Computed values

1. hydroxylated ZrO2(-111) in the monoclinic phase, with 4.5 bridging OH/nm², reaction O-H* + MoCl5 → O-MoCl4* + HCl at a full inhibitor layer of butanal (bound by butanal + H* → C4H9O*; 3.0 per nm²), 1.33 nm² cell: r2SCAN+rVV10 (remark: not checked against measurements; from a constrained structure, not a true saddle) ΔE‡ (from the adsorbed state) 0.62 eV
2. amorphous HfO2 with 6.7 OH per nm², reaction O-H* + SiCl4 → O-SiCl3* + HCl, 1.19 nm² cell: r2SCAN+rVV10 (remark: this method missed its lab check on barriers; a lower path may exist; an adduct forms first, over the path's highest saddle; one patch of a glass that a learned potential made; the saddle may be that of another motion) ΔE‡ (from the adsorbed state) 0.79 eV, transition-state energy (relative to the separated reactants, after an earlier step) -0.69 eV, transition-state energy of an earlier step on adsorption (relative to the separated reactants) -0.13 eV